{"formula": "SrLaTe2", "sg": "P-3m1", "case": "wavelength: 633, thickness: 10", "xc": "r2SCAN, for the best-conducting or the mean polarisation", "lowest plasmon energy for the most conductive or the average polarisation [eV]": 1.33}